Computed values

Sn₅SSe₄ [C2/m, No. 12], at 3 GPa
functional: DFT (PBEsol)
reflectance R at λ = 589 nm: 66.32 %
index of refraction at 589 nm: 4.684
extinction coefficient at 589 nm: 4.829
index of refraction at 193 nm: 1.090
extinction coefficient at 193 nm: 1.741

CaNbVO₆ [Cm, No. 8]
functional: r2SCAN meta-GGA
remark: doubtful: two programs disagree under PBEsol
reflectance R at λ = 589 nm: 17.07 %
extinction coefficient at 193 nm: 1.257

HgSe [I4̄3m, No. 217]
functional: DFT (PBEsol)
reflectance R at λ = 589 nm: 31.91 %
index of refraction at 589 nm: 3.273
index of refraction at 193 nm: 1.508
extinction coefficient at 193 nm: 1.942
experiment: HgSe (F-43m): refractive index = 3.46 (at 589 nm)

Mg₂Y₃ [P4/mmm, No. 123], at 6 GPa
functional: DFT (PBEsol)
reflectance R at λ = 589 nm: 56.52 %
extinction coefficient at 589 nm: 3.398
extinction coefficient at 193 nm: 1.671

Ga4SbBi3 [P-43m]
functional: r2SCAN meta-GGA
reflectance R at λ = 589 nm: 41.94 %
extinction coefficient at 589 nm: 1.981
index of refraction at 193 nm: 0.791
extinction coefficient at 193 nm: 2.153

1T-PdSe₂
functional: BLYP
reflectance R at λ = 589 nm: 75.14 %
index of refraction at 589 nm: 2.223
extinction coefficient at 589 nm: 5.037
index of refraction at 193 nm: 1.576
extinction coefficient at 193 nm: 0.983

Cu₆SiGe [Pmm2, No. 25], -1% uniaxial strain along [100]
functional: DFT (PBEsol)
reflectance R at λ = 589 nm: 53.42 %
index of refraction at 589 nm: 2.999
extinction coefficient at 589 nm: 3.124
index of refraction at 193 nm: 1.400
extinction coefficient at 193 nm: 2.084

Hf₄Ge₃Sn [Cmm2, No. 35]
functional: DFT (PBEsol)
remark: doubtful: it relaxed to a cell whose proportions differ from the given one's by over 8%
reflectance R at λ = 589 nm: 54.15 %
index of refraction at 589 nm: 3.922
extinction coefficient at 589 nm: 3.161
index of refraction at 193 nm: 1.443
extinction coefficient at 193 nm: 2.726

MnNiZn₆ [I4/mmm, No. 139], at 6 GPa
functional: r2SCAN meta-GGA
reflectance R at λ = 589 nm: 55.29 %
index of refraction at 589 nm: 2.273
extinction coefficient at 589 nm: 3.102
index of refraction at 193 nm: 0.978
extinction coefficient at 193 nm: 2.244

CuAsN₂ [C2, No. 5]
functional: DFT (PBEsol)
reflectance R at λ = 589 nm: 29.54 %
index of refraction at 589 nm: 2.973
extinction coefficient at 589 nm: 1.046
index of refraction at 193 nm: 2.049
extinction coefficient at 193 nm: 1.441

ZnAl₂O₄ [I4₁/amd, No. 141], on the lattice of ZnV2O4
functional: HSE06+BSE
reflectance R at λ = 589 nm: 8.862 %
index of refraction at 589 nm: 1.848
experiment: unstrained ZnAl2O4 (gahnite, Fd-3m): refractive index = 1.79 (at 589 nm, natural mineral)

NaAu2PO4 [I-42m]
functional: r2SCAN meta-GGA
reflectance R at λ = 589 nm: 16.29 %
index of refraction at 589 nm: 2.296
extinction coefficient at 589 nm: 0.327
index of refraction at 193 nm: 1.726
extinction coefficient at 193 nm: 0.736